DFT results

compound & space group & method & result \\
\hline
ClCsFe3Na2O14P4 & C2/c, #15 & r2SCAN+U & mean Cs Bader volume 32.4 Å3; mean Na Bader volume 8.7 Å3; mean Fe Bader volume 10.6 Å3; mean P Bader volume 2.8 Å3; mean O Bader volume 15.2 Å3; mean Cl Bader volume 25.8 Å3 \\
Hf2VNi2Pd2As4 & Pm & r2SCAN & mean Hf Bader volume 13.3 Å3; mean V Bader volume 11.2 Å3; mean Ni Bader volume 12.4 Å3; mean Pd Bader volume 18.1 Å3; mean As Bader volume 20.1 Å3 \\
Br6Hg2KLi & R-3, #148 & r2SCAN+rVV10 & mean K Bader volume 20.7 Å3; mean Li Bader volume 3.8 Å3; mean Hg Bader volume 27.9 Å3; mean Br Bader volume 38.9 Å3 \\
As4CuIr3La2 & P-4m2, #115 & r2SCAN & mean La Bader volume 20.6 Å3; mean Ir Bader volume 21.0 Å3; mean Cu Bader volume 13.6 Å3; mean As Bader volume 17.5 Å3 \\
C20H14O10Zn & P-1, #2 & r2SCAN+rVV10 & mean Zn Bader volume 8.7 Å3; mean H Bader volume 4.7 Å3; mean C Bader volume 9.0 Å3; mean O Bader volume 15.7 Å3 \\
MgZr4 & I4/m, #87 & r2SCAN & mean Mg Bader volume 7.3 Å3; mean Zr Bader volume 26.7 Å3 \\
InNiSn3 & C2/m, #12 & r2SCAN & mean Ni Bader volume 15.4 Å3; mean In Bader volume 22.9 Å3; mean Sn Bader volume 25.3 Å3 \\
Al2GaZr2 & Fdd2, #43 & r2SCAN & mean Zr Bader volume 16.8 Å3; mean Ga Bader volume 22.2 Å3; mean Al Bader volume 18.1 Å3 \\
F6PaSr & Fm-3m, #225 & r2SCAN & mean Sr Bader volume 17.9 Å3; mean Pa Bader volume 18.4 Å3; mean F Bader volume 18.8 Å3 \\
Co2Nb2Zn & P4/mbm, #127 & r2SCAN & mean Nb Bader volume 14.0 Å3; mean Co Bader volume 14.2 Å3; mean Zn Bader volume 14.9 Å3 \\
Ag5CaGa2 & Immm, #71 & r2SCAN & mean Ca Bader volume 15.1 Å3; mean Ag Bader volume 20.9 Å3; mean Ga Bader volume 18.2 Å3 \\
Zr2Mn2Si2C & C2/m & r2SCAN & mean Zr Bader volume 13.6 Å3; mean Mn Bader volume 11.8 Å3; mean Si Bader volume 18.0 Å3; mean C Bader volume 12.2 Å3 \\